Computed values

[r2SCAN] Sc3ZnO [C2/m]: CIELAB lightness L* = 76, CIELAB a* = 0.00, yellowness (b*) = 8, CIE 1976 a,b chroma = 8
[r2SCAN] orthorhombic Y4PtGe8 [Pmm2]: CIELAB lightness L* = 76, CIELAB a* = 0.00, yellowness (b*) = 1, CIE 1976 a,b chroma = 1
[r2SCAN] cubic Zr2Co6C [Fm-3m]: CIELAB lightness L* = 80, CIELAB a* = 2, yellowness (b*) = -2, CIE 1976 a,b chroma = 3
[r2SCAN] tetragonal LiIrSb [P4/nmm]: CIELAB lightness L* = 73, CIELAB a* = -2, yellowness (b*) = 6, CIE 1976 a,b chroma = 6
[r2SCAN] orthorhombic Hf3AuN [Cmcm]: CIELAB lightness L* = 76, CIELAB a* = -2, yellowness (b*) = 2, CIE 1976 a,b chroma = 3
[r2SCAN] cubic HfRhPdCu [F-43m]: CIELAB lightness L* = 75, CIELAB a* = 3, yellowness (b*) = 0.00, CIE 1976 a,b chroma = 3
[r2SCAN] orthorhombic PrPtSn [Pnma]: CIELAB lightness L* = 71, CIELAB a* = 2, yellowness (b*) = 2, CIE 1976 a,b chroma = 3
[r2SCAN] tetragonal Ca3ZnIn12 [P4/mmm]: CIELAB lightness L* = 94, CIELAB a* = 0.00, yellowness (b*) = 2, CIE 1976 a,b chroma = 2